Calculated properties

rev-vdW-DF2 run on cyclo[CCH2CH2CHCHCH2CH2CH] adsorbed on the Rh(211) surface bearing 15.0 O per nm², 1.07 nm² cell (remark: this method missed its lab check on clean surfaces; the surface itself rearranges; the search may have missed a lower arrangement of the layer) finished: energy of formation from CH4(g) and H2(g) = 7.81 eV, change in adsorbate binding energy from the clean surface (positive = weakened, negative = strengthened) = 2.01 eV
rev-vdW-DF2 run on SiH3SiH2 adsorbed on Si-terminated tetragonal WSi2(112) precovered with 4.8 CH3 per nm², 1.24 nm² cell (remark: this method missed its lab check on clean surfaces; the layer rearranges into a higher form than its reference, and a lower one may exist) finished: energy of formation from SiH4(g) and H2(g) = 0.35 eV, change in adsorbate binding energy from the clean surface (positive = weakened, negative = strengthened) = 1.31 eV
rev-vdW-DF2 run on Ir(C2H4)(acac) adsorbed on Ir(100), acac: acetylacetonate (remark: this method missed its lab check) finished: formation energy w.r.t. Ir(s) + CH4(g) + H2O(g) + H2(g) = 5.01 eV
HISS run on interstitial O near the interface of HfO2/SiO2 on Si(110), 3.5 Å into the amorphous HfO2 from interface 3, the second interface of SiO2 with HfO2, bonded to 1 Hf + 1 Si at charge 0, bonded to 2 Hf + 1 Si at charge -2, Fermi level at the VBM of Si, against O2 molecules (remark: one site in one model; the defect moves or rebonds away from this site; not checked against measurements) finished: formation energy of the 0 charge state = 0.52 eV
optB88-vdW//rev-vdW-DF2 run on CH3CH2CH2CH on η2-CuAl(001), Al/Cu termination, axes chosen so that b < c < a (remark: the same calculation in rev-vdW-DF2 missed its lab check) finished: energy of formation from CH4(g) and H2(g) = 2.33 eV
HISS run on O vacancy in the interfacial region between an amorphous Al2O3 film and the ZnO(11-20) substrate, 5.3 Å into the amorphous Al2O3 from interface 1, at a site bonded to 3 Al, Fermi level at the VBM of ZnO, against O2 molecules (remark: one site in one model; includes a wider rearrangement of the stack; not converged with the cell's size; a lower structure may be missing; not checked against measurements) finished: formation energy of the +2 charge state = -1.95 eV
r²SCAN+rVV10//rev-vdW-DF2 run on cyclo[C(CH3)(SiH2)CHCHCHCH] adsorbed on Si-terminated HfSi(210) (axes b < c < a) (remark: the same calculation in rev-vdW-DF2 missed its lab check) finished: ΔE_f (vs. CH4(g), SiH4(g), H2(g)) = 5.76 eV
HISS run on Cl dopant at the O site of amorphous In-Zn-O with cation ratio In:Zn = 1:5, at an O site originally bonded to In at 2.04 Å, In at 2.08 Å, In at 2.13 Å, Fermi level at the conduction band minimum, against ½Cl2 and ½O2 (remark: a learned potential made the glass; not checked against measurements; one site in one model; the ion has left its site, so it's more like an interstitial near a neutral vacancy) finished: energy required to form the defect in charge state -1 = 1.76 eV